Computed values

Ir<sub>2</sub>K<sub>6</sub>O<sub>9</sub> (space group Cm, No. 8) by r²SCAN => mean atomic volume 17.7 Å3/atom